Computed values

| formula | symmetry | case | functional | remark | result |
|---|---|---|---|---|---|
| clean (0001) facet of Ru | - | reaction Ru(chd)(CO)3 → C9H7O3Ru* + H* (by C-H scission; Ru(chd)(CO)3 = tricarbonyl(1,3-cyclohexadiene)ruthenium) at a full inhibitor layer of butanal (bound by butanal → C4H7O* + ½ H2; 3.8 per nm²), 1.57 nm² surface unit cell | r²SCAN+rVV10 | the inhibitors move aside, over an unknown barrier | d(C–H) of the reacting pair at the TS 1.68 Å; d(H–Ru) of the reacting pair at the TS 2.13 Å; d(C–Ru) of the reacting pair at the TS 3.23 Å |
| conversion of aqueous [Zn(H2O)6]²⁺ to [Zn(C5H8NO2)(H2O)4]⁺ with uptake of one C5H8NO2⁻ and loss of 2 H2O | - | ligand, in any protonation state: L-prolinate | PBE0-D3(BJ)/SMD//B3LYP-D4 with no outer waters | the same calculation in ωB97M-V/SMD missed its lab check; the method's mean absolute error on like measurements is 8.8 log units | log K for binding at 25 °C 13.1 |
| F* on clean Co(0001) | - | at an adsorbate coverage of 1.19 per square nanometre | r²SCAN+rVV10 | - | deformation energy of the substrate 0.11 eV; interaction term of the adsorption energy, with adsorbate and surface in their deformed geometries -4.66 eV; nonlocal dispersion contribution to the adsorption energy -0.09 eV; zero-point vibrational energy difference upon adsorption 0.05 eV; largest harmonic wavenumber of the adsorbed species 421 cm⁻¹ |
| one lithium atom on free-standing monolayer 1H-MoS2 with one molybdenum vacancy | - | - | rev-vdW-DF2 on r²SCAN+rVV10 geometries | not checked against measurements; leaving the opening costs more | barrier to cross the sheet from its most stable binding site 0.66 eV |
| Fe on Ga's site with added H near the interface of amorphous SiO2 on amorphous InGaZnO4 (model 2) | - | 4.1 Å into the amorphous InGaZnO4 from interface 1 | HSE06 | one site in one model; the glass itself may hold the carrier; an unsure charge correction; this method missed its lab check | thermodynamic transition level ε(+2/+1) relative to the valence band maximum of amorphous InGaZnO4 0.85 eV |
| amorphous In-Ga oxide (In:Ga = 3:1) | - | O atom (bonded to 1 In and 2 Ga; 3.41 Å from the defect) at an O vacancy holding two H (charge 0; as two H on metals; the missing O was bonded to 1 In and 2 Ga; nearest metals Ga at 1.9 Å, Ga at 2.0 Å, In at 2.3 Å, In at 3.2 Å and Ga at 3.2 Å) | r2SCAN | not checked against measurements; a learned potential made the glass; with the core hole its sign may differ | ΔEB(O 1s, initial state) with respect to the pristine-film O average -0.35 eV; O 1s binding energy shift without final-state effects, relative to the same atom in the absence of the defect -0.06 eV |
| amorphous SiO2 | - | one NH3 molecule, at one cell's lowest site, centred 2.48 Å from the nearest atom of the undisturbed glass, closest contact N to Si 2.03 Å, at rest | r²SCAN+rVV10 | a learned potential made the glass | highest harmonic frequency of the guest (host atoms fixed) 3510 cm⁻¹; 2nd highest harmonic frequency of the guest (host atoms fixed) 3500 cm⁻¹; 3rd highest guest harmonic frequency in the frozen-host approximation 3400 cm⁻¹; 4th highest harmonic eigenfrequency of the guest with the glass immobilised 1630 cm⁻¹; 5th highest harmonic eigenfrequency of the guest with the glass immobilised 1620 cm⁻¹; 6th highest harmonic eigenfrequency of the guest with the glass immobilised 1300 cm⁻¹ |
| isolated neutral P–Cs diatomic system | - | lowest-energy electronic solution found, classical scattering integral over the repulsive part of the pair potential, energy as ECM | scalar-relativistic CCSD(T) | not checked against measurements | σm at 100 eV 4.76 Å²; σm at 300 eV 2.76 Å²; σm at 1000 eV 1.35 Å² |
| N2O/O-terminated TiN(111), the O filling every site of the would-be next N layer | - | coverage 1.08 per nm², reacted: split into N2 (unbound) and O (on Ti), 1 N-O bond opened | r²SCAN+rVV10 | not checked against measurements; an idealized termination; other products may be lower | reaction energy for chemisorption from the gas, with reaction at the surface (negative = exothermic) -3.12 eV |
| surface decomposition of SiFI2* to SiI2* + F* on the Si termination of NbSi2(10-12) | - | - | r²SCAN+rVV10//rev-vdW-DF2 | not checked against measurements; the surface itself rearranges | ΔE of reaction with adsorbates at infinite separation -0.17 eV |
| reaction Ti(CH3NCH2)* → Ti* + CH3NCH2* on Si-terminated TiSi(210) (axes b < c < a) | - | - | harmonic transition-state theory on r²SCAN+rVV10//rev-vdW-DF2 | the same calculation in rev-vdW-DF2 missed its lab check on barriers | log10 kf(200 °C) in s⁻¹ 0.6; log10 kf(300 °C) in s⁻¹ 2.8; log10 kf(400 °C) in s⁻¹ 4.4; log₁₀(k_−1/s⁻¹), reverse step, per site with θ = 1 for each reacting adsorbate, T = 300 °C 9.2 |
| interstitial F at the Σ5 (310)[001] symmetric tilt grain boundary in NiAl with the CsCl structure | - | site of lowest segregation energy, one solute atom per 0.78 nm² | r2SCAN | - | distance between the fluorine solute and its closest aluminum neighbor 1.87 Å; Voronoi volume of the F solute 11.4 Å3 |
| one aluminum atom on free-standing monolayer 1H-MoSe2 with one molybdenum vacancy | - | where the adatom comes to rest | r²SCAN+rVV10 | this method missed its lab check | distance from the sheet's mid-plane 0.00 Å |
| diamond cubic Si | Fd-3m | Sn on Si's site next to interstitial C, in its lowest form at each charge | HSE06 | - | lowest eigenvalue of the elastic dipole tensor in charge state 0 (positive for lattice expansion) 0.8 eV; intermediate principal elastic dipole component, charge 0 (sign convention: positive = expansive) 11.6 eV; largest eigenvalue of the defect force-dipole tensor at charge 0 (positive when the defect expands the lattice) 22.9 eV |
| the gas-phase reaction MoH2Cp2 + Si(OSiH3)3 → MoHCp2 + SiH(OSiH3)3 | - | second reactant: a molecular model of an E′ centre, which is a threefold Si with an unpaired electron; surface modeled: silica | ωB97X-D3(BJ) | - | Mo–H interatomic distance for the bond that reacts in the first reactant 1.67 Å; Mayer bond order (MBO) of the reactive Mo–H bond in the first reactant 0.84; Hirshfeld charge q_Mo in reactant 1 0.35 e |
| hexagonal wurtzite AlN | - | -2% biaxial strain in the (0001) plane of the film | r²SCAN+rVV10 | - | mean in-plane Born effective charge of Al (plane normal to c) 2.52 e; mean Born effective charge of aluminum parallel to the c axis 2.66 e; mean in-plane Born effective charge of N (plane normal to c) -2.52 e; mean Born effective charge of nitrogen parallel to the c axis -2.66 e |